DFT results

InGaZnO₄ in the amorphous phase, Ga atom (bonded to 5 O; 3.81 Å from the defect) at interstitial H (charge +1; as a hydroxyl; nearest metals Zn at 2.5 Å, Zn at 2.5 Å, In at 2.6 Å, In at 2.8 Å and In at 3.1 Å) by LAK on r2SCAN geometries (remark: such values missed their lab check; a learned potential made the glass; includes a lasting rearrangement of the glass) => ⁷¹Ga quadrupolar coupling constant C_Q -13.1 MHz
Ga₂O₃ in the amorphous phase, Ga atom (bonded to 4 O at 1.83 to 1.87 Å) (the 3rd highest in coupling of 3 such), defect-free, quenched sample 1 by r2SCAN with semicore states (remark: such values missed their lab check; a learned potential made the glass) => ⁷¹Ga quadrupolar coupling constant C_Q -15.7 MHz
non-crystalline In–Ga–Zn oxide with [In]:[Ga]:[Zn] = 2:1:1, Ga atom (bonded to 4 O; 2.82 Å from the defect) at interstitial H (charge -1; as a hydroxyl; nearest metals In at 2.6 Å, In at 2.7 Å, Zn at 2.8 Å, Ga at 2.8 Å and Zn at 3.2 Å) by LAK on r2SCAN geometries (remark: such values missed their lab check; a learned potential made the glass; it may ionize in a larger cell; metals trap two of the electrons, and in HSE06 such forms are almost never as stable as charge +1) => ⁷¹Ga quadrupolar coupling constant C_Q -26.1 MHz
amorphous In-Ga-O with In:Ga = 1:1, Ga atom (bonded to 4 O; 2.82 Å from the defect) at interstitial H (charge -1; as a hydroxyl; nearest metals Ga at 2.4 Å, In at 2.6 Å, In at 2.7 Å, Ga at 2.8 Å and Ga at 2.9 Å) by DFT-r2SCAN (remark: such values missed their lab check; a learned potential made the glass; the structure isn't a minimum in HSE06; metals trap two of the electrons, and in HSE06 such forms are almost never as stable as charge +1; includes a lasting rearrangement of the glass) => ⁷¹Ga quadrupolar coupling constant C_Q 12.1 MHz, asymmetry η_Q of the quadrupole coupling tensor 0.73
amorphous Ga-Zn-O with Ga:Zn = 5:1, Ga atom (bonded to 5 O; 3.30 Å from the defect) at an O vacancy holding two H (charge 0; as two H on metals; the missing O was bonded to 2 Ga and 2 Zn; nearest metals Zn at 1.8 Å, Ga at 2.0 Å, Ga at 2.1 Å, Zn at 2.3 Å and Ga at 3.3 Å) by HSE06 on r2SCAN geometries (remark: such values missed their lab check; a learned potential made the glass) => ⁷¹Ga quadrupolar coupling constant C_Q 14.5 MHz